| crystal | space group | case | theory | remark | result |
|---|---|---|---|---|---|
| S substituting for Al at the Σ5 (210)[001] symmetric tilt grain boundary in CsCl-type NiAl | - | 1.36 solute atoms per nm² | r²SCAN | - | shortest S-Ni distance 2.22 Å; Bader charge of the S solute -0.80 e; expansion normal to the boundary, relative to the clean one -0.01 Å |
| La3Pd5Si | Imma | r2SCAN structure, axes a < c < b | GGA-PBEsol | - | ballistic conductance per area (across the (111) plane) 0.283 ×10¹⁵ S/m² |
| missing oxygen atom in a low-density amorphous InGaZnO4 network of 5.53 g/cm³ | - | 168-atom sample no. 7 | HSE06 (relaxed in HSE06) + transition-state theory with r2SCAN prefactors | a learned potential made the glass; not checked against measurements | activation energy of the defect's diffusivity (charge +2, 100 to 400 °C) 1.69 eV; log10 of the diffusivity's Arrhenius prefactor in cm²/s (charge +2, 100 to 400 °C) -0.8 |
| NHNH* dissociation to NHN* + H* at the (321) surface of molybdenum | - | - | non-spin-polarized r2SCAN+rVV10//rev-vdW-DF2 in VASP | the same calculation in rev-vdW-DF2 missed its lab check; these minima needn't be the lowest | forward barrier from the local minimum just before the transition state 0.385 eV; reverse barrier from the local minimum just after the transition state 1.481 eV |